Relaxed structures from a DFT study of the reaction MeOH → OMe* + H* (dissociative adsorption) on bare anatase TiO2(101)

They can include metastable forms, forms that only their symmetry keeps from distorting, and reference structures, such as a clean host or a free molecule. Many lattices were held, and may come from another functional. Learned potentials proposed many of the starting structures, and made any amorphous part.

A slab (1 C, 4 H, 97 O and 48 Ti atoms), relaxed in r2SCAN+rVV10 with the first 36 atoms held:
150
Lattice="11.3252 0 0 0 10.2475 0 0 0 27.5" pbc="T T F"
O 3.773 1.525 6
O 7.548 1.525 6
O 11.323 1.525 6
O 1.885 6.649 6
O 5.661 6.649 6
O 9.436 6.649 6
O 1.886 3.627 6.66
O 5.661 3.627 6.66
O 9.436 3.627 6.66
O 3.773 8.751 6.66
O 7.548 8.751 6.66
O 11.323 8.751 6.66
Ti 3.774 3.12 6.878
Ti 7.549 3.12 6.878
Ti 11.324 3.12 6.878
Ti 1.886 8.243 6.878
Ti 5.661 8.243 6.878
Ti 9.436 8.243 6.878
Ti 3.773 0.345 7.408
Ti 7.548 0.345 7.408
Ti 11.323 0.345 7.408
O 3.773 5.083 7.402
O 7.548 5.083 7.402
O 11.323 5.083 7.402
Ti 1.885 5.469 7.408
Ti 5.66 5.469 7.408
Ti 9.435 5.469 7.408
O 1.886 10.207 7.402
O 5.661 10.207 7.402
O 9.436 10.207 7.402
O 3.773 2.171 8.378
O 7.549 2.171 8.378
O 11.324 2.171 8.378
O 1.886 7.295 8.378
O 5.661 7.295 8.378
O 9.436 7.295 8.378
O 9.436 5.043 9.449
O 1.885 5.045 9.451
O 5.662 5.045 9.451
O -0.001 10.163 9.452
O 3.775 10.16 9.468
O 7.548 10.162 9.453
Ti 3.778 1.633 10.315
Ti 7.546 1.672 10.322
Ti 11.322 1.673 10.322
Ti 1.891 6.808 10.308
Ti 5.66 6.798 10.321
Ti 9.436 6.799 10.32
O 1.887 2.068 10.369
O 5.661 2.067 10.372
O 9.436 2.07 10.368
O 0.001 7.196 10.371
O 3.773 7.196 10.38
O 7.549 7.197 10.372
O 0 3.565 10.94
O 3.774 3.568 10.933
O 7.548 3.565 10.939
Ti 1.898 3.936 10.977
Ti 5.651 3.948 10.986
Ti 9.435 3.951 10.983
O 1.886 8.688 10.953
O 5.663 8.689 10.957
O 9.438 8.689 10.951
Ti -0.001 9.078 10.992
Ti 7.548 9.079 10.995
Ti 3.776 9.062 11.071
O 7.552 0.613 11.845
O 11.324 0.612 11.844
O 1.897 5.741 11.844
O 5.654 5.738 11.846
O 9.439 5.736 11.84
O 3.772 0.617 11.857
O 1.892 3.538 12.951
O 5.655 3.538 12.952
O 9.435 3.536 12.953
O 0.005 8.658 12.967
O 3.773 8.655 13.004
O 7.546 8.66 12.97
Ti 3.784 0.135 13.824
Ti 7.544 0.198 13.817
Ti 11.315 0.197 13.814
Ti 5.66 5.331 13.802
Ti 9.437 5.326 13.802
Ti 1.898 5.365 13.751
O 1.887 0.578 13.864
O 5.661 0.58 13.858
O 9.436 0.578 13.861
O 0.004 5.716 13.854
O 3.773 5.705 13.901
O 7.551 5.712 13.86
O 3.771 2.08 14.444
O 7.55 2.077 14.429
O 11.323 2.074 14.422
Ti 1.9 2.446 14.441
O 9.438 7.203 14.429
Ti 5.649 2.473 14.468
Ti 9.434 2.481 14.473
O 1.887 7.196 14.473
O 5.666 7.196 14.465
Ti 7.549 7.604 14.494
Ti 11.323 7.603 14.49
Ti 3.783 7.56 14.695
O 1.874 4.241 15.331
O 5.673 4.231 15.337
O 9.446 4.233 15.341
O 3.786 9.384 15.391
O 7.55 9.366 15.363
O 11.323 9.363 15.359
O 1.852 2.009 16.436
O 5.668 1.99 16.416
O 9.443 1.984 16.43
O 7.578 7.128 16.439
O 11.277 7.123 16.439
O 3.796 7.149 16.534
Ti 1.919 3.947 17.205
Ti 5.672 3.858 17.349
O 3.766 4.243 17.341
Ti 9.446 3.811 17.379
O 0 4.2 17.375
O 7.563 4.207 17.357
Ti 3.811 8.867 17.432
Ti 11.309 8.945 17.396
Ti 7.543 8.951 17.404
O 5.671 9.341 17.43
O 9.448 9.343 17.416
O 1.894 9.362 17.381
Ti 1.91 0.975 17.865
Ti 5.653 1.07 17.923
Ti 9.437 1.051 17.934
Ti 7.556 6.169 17.933
Ti 11.292 6.169 17.935
O 7.553 0.557 18.15
O 1.844 5.671 18.093
O 5.712 5.665 18.137
O 0.025 0.557 18.164
O 3.769 0.575 18.163
O 9.438 5.642 18.184
Ti 3.764 6.072 18.378
O 9.443 2.647 18.805
O 5.632 2.68 18.784
O 0.01 7.774 18.807
O 7.559 7.773 18.811
O 1.991 2.693 18.855
O 3.785 7.844 18.912
H 2.695 2.96 19.464
O 3.817 5.31 20.01
H 5.568 4.635 20.844
C 4.746 5.328 21.065
H 5.15 6.337 21.205
H 4.253 5.01 21.989

A slab (1 C, 4 H, 97 O and 48 Ti atoms), relaxed in r2SCAN+rVV10 with the first 36 atoms held:
150
Lattice="11.3252 0 0 0 10.2475 0 0 0 27.5" pbc="T T F"
O 3.773 1.525 6
O 7.548 1.525 6
O 11.323 1.525 6
O 1.885 6.649 6
O 5.661 6.649 6
O 9.436 6.649 6
O 1.886 3.627 6.66
O 5.661 3.627 6.66
O 9.436 3.627 6.66
O 3.773 8.751 6.66
O 7.548 8.751 6.66
O 11.323 8.751 6.66
Ti 3.774 3.12 6.878
Ti 7.549 3.12 6.878
Ti 11.324 3.12 6.878
Ti 1.886 8.243 6.878
Ti 5.661 8.243 6.878
Ti 9.436 8.243 6.878
Ti 3.773 0.345 7.408
Ti 7.548 0.345 7.408
Ti 11.323 0.345 7.408
O 3.773 5.083 7.402
O 7.548 5.083 7.402
O 11.323 5.083 7.402
Ti 1.885 5.469 7.408
Ti 5.66 5.469 7.408
Ti 9.435 5.469 7.408
O 1.886 10.207 7.402
O 5.661 10.207 7.402
O 9.436 10.207 7.402
O 3.773 2.171 8.378
O 7.549 2.171 8.378
O 11.324 2.171 8.378
O 1.886 7.295 8.378
O 5.661 7.295 8.378
O 9.436 7.295 8.378
O 1.886 5.042 9.449
O 5.662 5.042 9.45
O 9.436 5.041 9.449
O 0 10.162 9.452
O 3.773 10.158 9.46
O 7.548 10.162 9.452
Ti -0.001 1.667 10.322
Ti 3.775 1.657 10.322
Ti 7.549 1.669 10.322
Ti 1.889 6.797 10.319
Ti 5.661 6.796 10.32
Ti 9.438 6.795 10.321
O 1.887 2.066 10.371
O 5.661 2.066 10.37
O 9.437 2.068 10.37
O 0 7.195 10.37
O 3.774 7.195 10.373
O 7.548 7.196 10.369
O 0 3.564 10.938
O 3.774 3.564 10.934
O 7.549 3.564 10.938
O 9.436 8.688 10.95
Ti 1.889 3.946 10.983
Ti 5.658 3.947 10.985
Ti 9.437 3.949 10.985
O 1.887 8.687 10.953
O 5.66 8.687 10.953
Ti 3.773 9.072 11.017
Ti 7.547 9.075 10.993
Ti 11.323 9.075 10.994
O 7.551 0.609 11.844
O 11.324 0.608 11.844
O 1.89 5.734 11.843
O 5.657 5.734 11.843
O 9.436 5.733 11.84
O 3.775 0.605 11.851
O 1.891 3.528 12.948
O 5.658 3.529 12.949
O 9.436 3.529 12.954
O 3.775 8.642 12.993
O 0.003 8.652 12.966
O 7.544 8.652 12.964
Ti 3.774 0.162 13.823
Ti 7.549 0.19 13.816
Ti 11.323 0.187 13.818
Ti 1.889 5.322 13.796
Ti 5.662 5.321 13.802
Ti 9.438 5.315 13.807
O 1.889 0.567 13.861
O 5.66 0.569 13.862
O 9.438 0.571 13.863
O 0 5.705 13.855
O 3.774 5.699 13.879
O 7.549 5.706 13.854
O 3.774 2.068 14.432
O 7.55 2.069 14.424
O 11.324 2.069 14.422
O 9.437 7.196 14.429
Ti 1.89 2.461 14.463
Ti 5.654 2.464 14.467
Ti 9.435 2.471 14.476
O 1.887 7.186 14.462
O 5.661 7.186 14.464
Ti 7.55 7.596 14.486
Ti 11.323 7.594 14.49
Ti 3.774 7.579 14.564
O 1.872 4.218 15.331
O 5.675 4.22 15.334
O 9.436 4.226 15.342
O 0.005 9.354 15.359
O 3.776 9.355 15.379
O 7.549 9.353 15.357
O 1.875 1.974 16.42
O 5.669 1.978 16.418
O 9.441 1.976 16.428
O 7.575 7.111 16.43
O 11.298 7.112 16.433
O 3.772 7.109 16.503
Ti 1.891 3.833 17.329
Ti 5.654 3.83 17.347
O 3.774 4.223 17.323
Ti 9.435 3.803 17.388
O 7.553 4.198 17.368
O 11.317 4.193 17.372
Ti 0.01 8.94 17.405
Ti 3.779 8.911 17.417
Ti 7.548 8.939 17.401
O 1.893 9.33 17.417
O 5.664 9.328 17.407
O 9.441 9.329 17.408
Ti 5.657 1.049 17.924
Ti 9.441 1.033 17.93
Ti 1.901 1.054 17.932
Ti 7.559 6.154 17.92
Ti 11.312 6.155 17.924
O 1.861 5.654 18.104
O 5.685 5.655 18.128
Ti 3.768 6.14 18.079
O 0.01 0.542 18.165
O 3.779 0.541 18.159
O 7.548 0.537 18.159
O 9.435 5.639 18.171
O 9.433 2.634 18.804
O 1.959 2.676 18.789
O 5.625 2.662 18.787
O 0.006 7.754 18.806
O 7.544 7.753 18.806
O 3.795 7.781 18.867
H 3.372 4.2 19.928
O 3.692 5.112 20.023
H 5.574 4.48 20.673
C 4.774 5.16 20.973
H 5.132 6.189 20.977
H 4.398 4.896 21.963

A slab (1 C, 4 H, 97 O and 48 Ti atoms), relaxed in r2SCAN+rVV10 with the first 36 atoms held:
150
Lattice="11.3252 0 0 0 10.2475 0 0 0 27.5" pbc="T T F"
O 3.773 1.525 6
O 7.548 1.525 6
O 11.323 1.525 6
O 1.885 6.649 6
O 5.661 6.649 6
O 9.436 6.649 6
O 1.886 3.627 6.66
O 5.661 3.627 6.66
O 9.436 3.627 6.66
O 3.773 8.751 6.66
O 7.548 8.751 6.66
O 11.323 8.751 6.66
Ti 3.774 3.12 6.878
Ti 7.549 3.12 6.878
Ti 11.324 3.12 6.878
Ti 1.886 8.243 6.878
Ti 5.661 8.243 6.878
Ti 9.436 8.243 6.878
Ti 3.773 0.345 7.408
Ti 7.548 0.345 7.408
Ti 11.323 0.345 7.408
O 3.773 5.083 7.402
O 7.548 5.083 7.402
O 11.323 5.083 7.402
Ti 1.885 5.469 7.408
Ti 5.66 5.469 7.408
Ti 9.435 5.469 7.408
O 1.886 10.207 7.402
O 5.661 10.207 7.402
O 9.436 10.207 7.402
O 3.773 2.171 8.378
O 7.549 2.171 8.378
O 11.324 2.171 8.378
O 1.886 7.295 8.378
O 5.661 7.295 8.378
O 9.436 7.295 8.378
O 5.661 5.042 9.449
O 9.436 5.043 9.45
O 1.887 5.043 9.45
O 3.772 10.163 9.452
O 7.55 10.162 9.452
O 11.324 10.159 9.461
Ti 0 1.657 10.321
Ti 3.774 1.67 10.322
Ti 7.549 1.67 10.322
Ti 1.885 6.797 10.32
Ti 5.662 6.797 10.321
Ti 9.438 6.798 10.319
O 1.886 2.068 10.371
O 5.662 2.07 10.369
O 9.438 2.067 10.371
O 3.773 7.197 10.371
O 7.549 7.197 10.37
O 11.324 7.196 10.374
O -0.001 3.565 10.935
O 3.773 3.565 10.94
O 7.55 3.565 10.938
Ti 1.883 3.949 10.986
Ti 9.44 3.947 10.984
Ti 5.661 3.951 10.985
O 1.885 8.688 10.953
O 5.661 8.69 10.95
O 9.437 8.688 10.954
Ti 3.773 9.077 10.993
Ti 7.549 9.077 10.994
Ti 11.324 9.072 11.019
O 3.775 0.611 11.844
O 7.548 0.611 11.844
O 1.881 5.736 11.843
O 5.662 5.734 11.84
O 9.441 5.736 11.843
O 0 0.607 11.852
O 9.441 3.531 12.949
O 1.882 3.532 12.951
O 5.662 3.533 12.954
O 11.324 8.645 12.994
O 3.768 8.656 12.965
O 7.554 8.656 12.966
Ti 0.001 0.167 13.823
Ti 3.775 0.192 13.817
Ti 7.549 0.192 13.817
Ti 1.885 5.323 13.802
Ti 5.662 5.32 13.806
Ti 9.439 5.326 13.797
O 1.886 0.573 13.862
O 5.662 0.575 13.863
O 9.439 0.573 13.859
O 3.774 5.71 13.853
O 7.55 5.71 13.855
O 11.324 5.703 13.879
O -0.001 2.071 14.434
O 3.775 2.073 14.425
O 7.549 2.072 14.424
O 5.662 7.199 14.431
Ti 1.882 2.468 14.469
Ti 5.661 2.475 14.477
Ti 9.442 2.464 14.463
O 1.886 7.19 14.464
O 9.437 7.19 14.463
Ti 3.774 7.598 14.488
Ti 7.548 7.599 14.49
Ti -0.001 7.585 14.565
O 1.901 4.225 15.335
O 5.661 4.23 15.342
O 9.422 4.222 15.331
O 0 9.359 15.379
O 3.775 9.358 15.358
O 7.557 9.359 15.359
O 1.894 1.983 16.419
O 5.664 1.981 16.429
O 9.426 1.98 16.421
O 3.798 7.115 16.431
O 7.523 7.118 16.433
O 11.321 7.114 16.505
Ti 1.878 3.836 17.35
Ti 9.44 3.841 17.328
O -0.001 4.231 17.322
Ti 5.659 3.809 17.386
O 3.777 4.205 17.37
O 7.542 4.199 17.371
Ti 0.006 8.917 17.419
Ti 3.774 8.945 17.402
Ti 7.561 8.947 17.404
O 1.889 9.335 17.407
O 5.667 9.335 17.408
O 9.444 9.338 17.419
Ti 5.666 1.039 17.931
Ti 1.882 1.055 17.926
Ti 9.452 1.062 17.934
Ti 3.783 6.16 17.922
Ti 7.535 6.162 17.924
O 1.909 5.66 18.134
O 9.41 5.66 18.105
Ti 11.318 6.145 18.081
O 0.005 0.548 18.161
O 3.773 0.542 18.161
O 7.56 0.549 18.164
O 5.66 5.645 18.171
O 5.658 2.641 18.804
O 1.852 2.668 18.789
O 9.509 2.685 18.79
O 3.77 7.76 18.807
O 7.556 7.761 18.806
O 0.021 7.789 18.868
H 10.885 4.216 19.932
O 11.23 5.12 20.025
H 1.768 4.45 20.691
C 0.979 5.146 20.983
H 1.358 6.166 20.992
H 0.588 4.888 21.97

A slab (1 C, 4 H, 97 O and 48 Ti atoms), relaxed in r2SCAN+rVV10 with the first 36 atoms held:
150
Lattice="11.3252 0 0 0 10.2475 0 0 0 27.5" pbc="T T F"
O 3.773 1.525 6
O 7.548 1.525 6
O 11.323 1.525 6
O 1.885 6.649 6
O 5.661 6.649 6
O 9.436 6.649 6
O 1.886 3.627 6.66
O 5.661 3.627 6.66
O 9.436 3.627 6.66
O 3.773 8.751 6.66
O 7.548 8.751 6.66
O 11.323 8.751 6.66
Ti 3.774 3.12 6.878
Ti 7.549 3.12 6.878
Ti 11.324 3.12 6.878
Ti 1.886 8.243 6.878
Ti 5.661 8.243 6.878
Ti 9.436 8.243 6.878
Ti 3.773 0.345 7.408
Ti 7.548 0.345 7.408
Ti 11.323 0.345 7.408
O 3.773 5.083 7.402
O 7.548 5.083 7.402
O 11.323 5.083 7.402
Ti 1.885 5.469 7.408
Ti 5.66 5.469 7.408
Ti 9.435 5.469 7.408
O 1.886 10.207 7.402
O 5.661 10.207 7.402
O 9.436 10.207 7.402
O 3.773 2.171 8.378
O 7.549 2.171 8.378
O 11.324 2.171 8.378
O 1.886 7.295 8.378
O 5.661 7.295 8.378
O 9.436 7.295 8.378
O 7.549 10.165 9.449
O 1.886 5.036 9.456
O 5.66 5.039 9.45
O 9.437 5.039 9.451
O -0.001 10.165 9.452
O 3.773 10.165 9.451
Ti 0 1.669 10.322
Ti 3.773 1.671 10.322
Ti 7.549 1.671 10.321
Ti 1.888 6.783 10.32
Ti 5.661 6.794 10.322
Ti 9.438 6.793 10.322
O 1.886 2.069 10.373
O 5.662 2.07 10.369
O 9.437 2.07 10.371
O 0 7.192 10.372
O 3.773 7.191 10.372
O 7.549 7.193 10.368
O 0 3.563 10.948
O 3.773 3.563 10.948
O 7.549 3.564 10.947
O 1.886 8.687 10.942
O 5.661 8.688 10.94
O 9.437 8.688 10.941
Ti 1.886 3.946 11.009
Ti 5.661 3.951 10.99
Ti 9.437 3.951 10.99
Ti 0 9.072 10.99
Ti 3.77 9.074 10.988
Ti 7.548 9.072 10.985
O 0.003 0.61 11.847
O 3.771 0.61 11.845
O 7.55 0.607 11.842
O 1.886 5.727 11.847
O 5.663 5.732 11.843
O 9.436 5.732 11.843
O 1.886 3.515 12.984
O 5.656 3.527 12.96
O 9.444 3.527 12.962
O 7.55 8.649 12.954
O -0.001 8.653 12.957
O 3.775 8.654 12.955
Ti 0.002 0.191 13.812
Ti 3.769 0.19 13.81
Ti 7.548 0.189 13.807
Ti 1.887 5.289 13.814
Ti 5.665 5.312 13.813
Ti 9.439 5.31 13.815
O 1.887 0.575 13.874
O 5.66 0.572 13.862
O 9.44 0.575 13.861
O 0.001 5.692 13.86
O 3.774 5.692 13.858
O 7.551 5.694 13.859
O 7.549 2.069 14.418
O 1.887 7.189 14.424
O 5.662 7.189 14.431
O 9.439 7.19 14.43
O 0 2.062 14.464
O 3.774 2.064 14.456
Ti 1.885 2.46 14.549
Ti 5.66 2.469 14.481
Ti 9.435 2.467 14.483
Ti 0.004 7.586 14.473
Ti 3.768 7.583 14.469
Ti 7.551 7.593 14.475
O 0.006 9.341 15.348
O 3.766 9.342 15.347
O 7.553 9.344 15.343
O 1.886 4.229 15.366
O 5.663 4.224 15.351
O 9.44 4.227 15.353
O 5.688 1.979 16.425
O 9.4 1.982 16.426
O 0.004 7.096 16.423
O 3.768 7.095 16.414
O 7.553 7.091 16.427
O 1.897 1.976 16.497
Ti 1.891 3.79 17.407
Ti 5.663 3.803 17.392
Ti 9.443 3.806 17.395
O 0.001 4.197 17.398
O 3.779 4.196 17.391
O 7.552 4.193 17.396
Ti 3.783 8.937 17.364
Ti 7.55 8.915 17.388
Ti 11.322 8.94 17.37
O 1.89 9.333 17.421
O 5.668 9.313 17.361
O 9.429 9.307 17.378
Ti 5.674 1.024 17.918
Ti 9.422 1.026 17.917
Ti 7.551 6.145 17.925
Ti 0.007 6.157 17.924
Ti 3.774 6.153 17.913
O 3.805 0.52 18.137
O 11.296 0.537 18.089
Ti 1.882 1.007 18.057
O 7.547 0.505 18.173
O 5.664 5.643 18.152
O 9.44 5.648 18.157
O 1.892 5.659 18.16
O 5.657 2.622 18.802
O 9.443 2.622 18.801
O 7.542 7.745 18.803
O 0.006 7.763 18.795
O 3.798 7.755 18.785
O 1.898 2.682 18.851
O 1.832 0.466 20.18
H 1.891 8.685 20.333
H 2.115 1.271 20.632
H 3.41 9.485 20.797
C 2.321 9.538 20.853
H 1.984 9.552 21.891

A slab (1 C, 4 H, 97 O and 48 Ti atoms), relaxed in r2SCAN+rVV10 with the first 36 atoms held:
150
Lattice="11.3252 0 0 0 10.2475 0 0 0 27.5" pbc="T T F"
O 3.773 1.525 6
O 7.548 1.525 6
O 11.323 1.525 6
O 1.886 6.649 6
O 5.661 6.649 6
O 9.436 6.649 6
O 1.886 3.627 6.66
O 5.661 3.627 6.66
O 9.436 3.627 6.66
O 3.773 8.751 6.66
O 7.548 8.751 6.66
O 11.323 8.751 6.66
Ti 3.774 3.12 6.878
Ti 7.549 3.12 6.878
Ti 11.324 3.12 6.878
Ti 1.886 8.243 6.878
Ti 5.661 8.243 6.878
Ti 9.436 8.243 6.878
Ti 3.773 0.345 7.408
Ti 7.548 0.345 7.408
Ti 11.323 0.345 7.408
O 3.773 5.083 7.402
O 7.548 5.083 7.402
O 11.324 5.083 7.402
Ti 1.885 5.469 7.408
Ti 5.66 5.469 7.408
Ti 9.435 5.469 7.408
O 1.886 10.207 7.402
O 5.661 10.207 7.402
O 9.436 10.207 7.402
O 3.774 2.171 8.378
O 7.549 2.171 8.378
O 11.324 2.171 8.378
O 1.886 7.295 8.378
O 5.661 7.295 8.378
O 9.436 7.295 8.378
O 1.887 5.043 9.449
O 5.661 5.042 9.448
O 9.436 5.043 9.449
O 3.772 10.162 9.452
O 7.55 10.162 9.452
O 11.324 10.159 9.46
Ti 0 1.657 10.321
Ti 3.774 1.671 10.322
Ti 7.549 1.67 10.322
Ti 1.886 6.798 10.32
Ti 5.662 6.797 10.321
Ti 9.439 6.798 10.32
O 1.886 2.068 10.37
O 5.662 2.07 10.367
O 9.438 2.067 10.37
O 3.774 7.197 10.369
O 7.55 7.197 10.368
O 11.324 7.196 10.371
O -0.001 3.565 10.935
O 3.774 3.565 10.941
O 7.55 3.565 10.939
Ti 1.883 3.949 10.985
Ti 9.44 3.947 10.983
Ti 5.662 3.951 10.985
O 1.885 8.688 10.954
O 5.661 8.689 10.952
O 9.437 8.688 10.955
Ti 3.773 9.078 10.992
Ti 7.548 9.076 10.993
Ti 11.323 9.072 11.017
O 3.776 0.61 11.844
O 7.549 0.61 11.844
O 1.881 5.736 11.842
O 5.662 5.734 11.84
O 9.441 5.735 11.843
O 0.001 0.606 11.851
O 9.441 3.529 12.949
O 1.882 3.531 12.951
O 5.663 3.531 12.955
O -0.001 8.644 12.993
O 3.769 8.654 12.966
O 7.554 8.654 12.966
Ti 0 0.165 13.824
Ti 3.774 0.188 13.818
Ti 7.547 0.191 13.817
Ti 1.885 5.321 13.802
Ti 5.664 5.318 13.807
Ti 9.439 5.323 13.798
O 1.886 0.571 13.861
O 5.662 0.573 13.862
O 9.439 0.572 13.858
O 3.774 5.709 13.851
O 7.55 5.707 13.854
O 11.324 5.702 13.877
O 0 2.069 14.434
O 3.776 2.071 14.426
O 7.548 2.07 14.425
O 5.662 7.196 14.432
Ti 1.881 2.466 14.467
Ti 5.66 2.474 14.476
Ti 9.441 2.462 14.463
O 1.886 7.188 14.466
O 9.437 7.187 14.463
Ti 3.775 7.595 14.487
Ti 7.549 7.598 14.489
Ti 11.324 7.583 14.562
O 1.899 4.223 15.335
O 5.66 4.227 15.342
O 9.423 4.22 15.331
O -0.001 9.357 15.378
O 3.775 9.355 15.359
O 7.556 9.356 15.359
O 1.894 1.979 16.42
O 5.664 1.977 16.43
O 9.426 1.976 16.42
O 3.799 7.112 16.431
O 7.523 7.114 16.433
O 11.321 7.111 16.503
Ti 1.878 3.831 17.35
Ti 9.439 3.835 17.331
O 11.323 4.226 17.324
Ti 5.66 3.804 17.388
O 3.777 4.199 17.37
O 7.542 4.194 17.371
Ti 0.005 8.912 17.419
Ti 3.773 8.94 17.403
Ti 7.559 8.941 17.405
O 1.889 9.33 17.407
O 5.665 9.33 17.409
O 9.443 9.332 17.419
Ti 1.882 1.05 17.926
Ti 5.665 1.035 17.931
Ti 9.451 1.055 17.932
Ti 3.783 6.155 17.921
Ti 7.535 6.157 17.924
O 1.909 5.657 18.129
O 9.41 5.656 18.106
Ti 11.317 6.14 18.077
O 0.004 0.543 18.161
O 3.772 0.538 18.162
O 7.559 0.544 18.165
O 5.66 5.641 18.172
O 5.657 2.637 18.805
O 1.85 2.665 18.789
O 9.507 2.677 18.79
O 3.768 7.754 18.807
O 7.555 7.755 18.807
O 0.021 7.784 18.867
H 10.922 4.21 19.941
O 11.239 5.124 20.028
H 1.792 4.497 20.693
C 0.994 5.186 20.978
H 1.358 6.213 20.961
H 0.616 4.945 21.973

A slab (1 C, 4 H, 97 O and 48 Ti atoms), relaxed in r2SCAN+rVV10 with the first 36 atoms held:
150
Lattice="11.3252 0 0 0 10.2475 0 0 0 27.5" pbc="T T F"
O 3.773 1.525 6
O 7.548 1.525 6
O 11.323 1.525 6
O 1.885 6.649 6
O 5.661 6.649 6
O 9.436 6.649 6
O 1.886 3.627 6.66
O 5.661 3.627 6.66
O 9.436 3.627 6.66
O 3.773 8.751 6.66
O 7.548 8.751 6.66
O 11.323 8.751 6.66
Ti 3.774 3.12 6.878
Ti 7.549 3.12 6.878
Ti 11.324 3.12 6.878
Ti 1.886 8.243 6.878
Ti 5.661 8.243 6.878
Ti 9.436 8.243 6.878
Ti 3.773 0.345 7.408
Ti 7.548 0.345 7.408
Ti 11.323 0.345 7.408
O 3.773 5.083 7.402
O 7.548 5.083 7.402
O 11.323 5.083 7.402
Ti 1.885 5.469 7.408
Ti 5.66 5.469 7.408
Ti 9.435 5.469 7.408
O 1.886 10.207 7.402
O 5.661 10.207 7.402
O 9.436 10.207 7.402
O 3.773 2.171 8.378
O 7.549 2.171 8.378
O 11.324 2.171 8.378
O 1.886 7.295 8.378
O 5.661 7.295 8.378
O 9.436 7.295 8.378
O 7.549 10.166 9.447
O 1.887 5.033 9.467
O 5.659 5.039 9.452
O 9.439 5.038 9.452
O 3.774 10.167 9.452
O 11.324 10.167 9.452
Ti 3.775 1.671 10.32
Ti 7.549 1.672 10.32
Ti 11.323 1.67 10.32
Ti 1.888 6.771 10.304
Ti 5.661 6.794 10.321
Ti 9.439 6.794 10.321
O 1.887 2.072 10.375
O 5.661 2.071 10.371
O 9.437 2.071 10.372
O 0.002 7.19 10.372
O 3.771 7.19 10.372
O 7.549 7.192 10.368
O 7.549 3.564 10.949
O 1.886 8.688 10.934
O 5.66 8.689 10.936
O 9.438 8.689 10.936
O -0.001 3.562 10.955
O 3.774 3.562 10.956
Ti 1.886 3.927 11.047
Ti 5.661 3.953 10.994
Ti 9.437 3.952 10.994
Ti 0.006 9.07 10.99
Ti 3.765 9.071 10.989
Ti 7.548 9.071 10.984
O 0.012 0.615 11.848
O 3.761 0.615 11.847
O 7.549 0.609 11.839
O 5.662 5.735 11.843
O 9.436 5.735 11.842
O 1.886 5.732 11.852
O 7.55 8.655 12.949
O 1.887 3.524 13.017
O 5.653 3.533 12.965
O 9.446 3.533 12.965
O -0.001 8.663 12.952
O 3.774 8.662 12.952
Ti 3.778 0.201 13.804
Ti 7.548 0.198 13.801
Ti 11.319 0.202 13.804
Ti 1.887 5.289 13.766
Ti 5.664 5.321 13.813
Ti 9.439 5.32 13.814
O 1.887 0.587 13.913
O 5.659 0.585 13.859
O 9.439 0.586 13.858
O 0.003 5.697 13.86
O 3.77 5.697 13.859
O 7.55 5.7 13.857
O 7.549 2.078 14.414
O 1.887 7.206 14.41
O 5.661 7.197 14.426
O 9.439 7.197 14.425
O 3.776 2.068 14.481
O 11.323 2.068 14.482
Ti 5.661 2.481 14.492
Ti 9.432 2.479 14.491
Ti 0.011 7.59 14.469
Ti 3.761 7.588 14.469
Ti 7.549 7.6 14.473
Ti 1.885 2.412 14.665
O 3.778 9.349 15.338
O 11.319 9.35 15.337
O 7.55 9.354 15.334
O 5.659 4.24 15.354
O 9.438 4.241 15.354
O 1.886 4.278 15.391
O 5.712 2.003 16.432
O 9.388 2.003 16.432
O 0.014 7.112 16.416
O 3.761 7.111 16.416
O 7.551 7.105 16.425
O 1.887 2.07 16.575
Ti 1.888 3.851 17.253
Ti 3.796 8.974 17.345
Ti 11.302 8.974 17.346
O 5.676 9.328 17.343
O 9.422 9.328 17.344
Ti 5.657 3.83 17.396
Ti 9.443 3.831 17.397
O 0.001 4.23 17.395
O 3.772 4.229 17.396
O 7.549 4.217 17.403
Ti 7.549 8.93 17.382
O 1.886 9.388 17.385
Ti 5.682 1.048 17.927
Ti 9.416 1.048 17.926
Ti 0.009 6.193 17.929
Ti 3.765 6.193 17.929
Ti 7.549 6.165 17.928
O 3.833 0.542 18.113
O 11.265 0.543 18.112
O 7.549 0.513 18.19
O 1.887 5.681 18.181
O 5.658 5.672 18.161
O 9.441 5.672 18.162
Ti 1.886 0.849 18.351
O 5.65 2.651 18.806
O 9.449 2.651 18.805
O 3.782 7.804 18.782
O 7.549 7.769 18.801
O 11.318 7.804 18.782
O 1.885 2.748 18.931
H 1.88 3.014 19.854
O 1.887 0.263 20.011
H 2.795 8.92 20.923
H 1.013 8.932 20.974
C 1.911 9.556 21.038
H 1.941 10.063 22.007
